At the HSE06 (on a learned potential's structures, which DFT didn't relax again where its forces were small, with any size correction from that potential's own relaxations, and in HSE06's lattice) level, Ba2InTaO6 in Fm-3m shows a HSE06 migration barrier of interstitial Cu along the lowest-energy path of 1.037 eV.
At the a search for hops corrected in HSE06 (with a learned potential, which alone relaxed some or all structures) level, La2Pd2O7 in Fd-3m (ion: Cu, by: interstitial, directions: 1) (remark: here with no correction for the supercell's size) shows a HSE06 migration barrier of interstitial Cu along the lowest-energy path of 1.615 eV.
At the HSE06 (on a learned potential's structures, which DFT didn't relax again where its forces were small, with any size correction from that potential's own relaxations, and in HSE06's lattice) level, scheelite ZrGeO4 shows a HSE06 migration barrier of interstitial Cu along the lowest-energy path of 0.881 eV.
According to HSE06 (on a learned potential's structures, which DFT didn't relax again where its forces were small, with any size correction from that potential's own relaxations, and in HSE06's lattice), ZnAl2GeN4 in I-42m has a HSE06 migration barrier of interstitial Cu along the lowest-energy path of 1.373 eV.
According to a search for hops corrected in HSE06 (with a learned potential, which alone relaxed some or all structures), pyrochlore La2Ti2O7 in Fd-3m has a HSE06 migration barrier of interstitial Cu along the lowest-energy path of 1.465 eV.
At the a search for hops corrected in HSE06 (with a learned potential, which alone relaxed some or all structures) level, Hf2MoO6 in P-1 shows a HSE06 migration barrier of interstitial Cu along the lowest-energy path of 0.492 eV.
At the HSE06 (on a learned potential's structures, which DFT didn't relax again where its forces were small, with any size correction from that potential's own relaxations, and in HSE06's lattice) level, Cr2SnTeO8 in Cmmm (remark: here with no correction for the supercell's size) shows a HSE06 migration barrier of interstitial Cu along the lowest-energy path of 1.202 eV.
According to HSE06 (on a learned potential's structures, which DFT didn't relax again where its forces were small, with any size correction from that potential's own relaxations, and in HSE06's lattice), Bi2Au4O5 in Pnna has a HSE06 migration barrier of interstitial Cu along the lowest-energy path of 1.012 eV.
At the a search for hops corrected in HSE06 (with a learned potential, which alone relaxed some or all structures) level, La3FeO6 in Cmc21 shows a HSE06 migration barrier of interstitial Cu along the lowest-energy path of 0.239 eV.
At the HSE06 (on a learned potential's structures, which DFT didn't relax again where its forces were small, with any size correction from that potential's own relaxations, and in HSE06's lattice) level, zircon ThGeO4 shows a HSE06 migration barrier of interstitial Cu along the lowest-energy path of 0.027 eV.
According to a search for hops corrected in HSE06 (with a learned potential, which alone relaxed some or all structures), TlBO2 in P4_1 has a HSE06 migration barrier of interstitial Cu along the lowest-energy path of 0.679 eV.
At the a search for hops corrected in HSE06 (with a learned potential, which alone relaxed some or all structures) level, CaSiN in P-3m1 (ion: Cu, by: interstitial, directions: 1) shows a HSE06 migration barrier of interstitial Cu along the lowest-energy path of 2.328 eV.
According to a search for hops corrected in HSE06 (with a learned potential, which alone relaxed some or all structures), Lu3Ga5O12 in Ia-3d has a HSE06 migration barrier of interstitial Cu along the lowest-energy path of 0.393 eV.
At the a search for hops corrected in HSE06 (with a learned potential, which alone relaxed some or all structures) level, TaVO5 in Pnma (remark: here with no correction for the supercell's size) shows a HSE06 migration barrier of interstitial Cu along the lowest-energy path of 0.429 eV.
According to a search for hops corrected in HSE06 (with a learned potential, which alone relaxed some or all structures), NaSmCoWO6 in P2_1 has a HSE06 migration barrier of interstitial Cu along the lowest-energy path of 0.683 eV.
According to HSE06 (on a learned potential's structures, which DFT didn't relax again where its forces were small, with any size correction from that potential's own relaxations, and in HSE06's lattice), Zn2Al3CrO8 in R-3m has a HSE06 migration barrier of interstitial Cu along the lowest-energy path of 0.395 eV.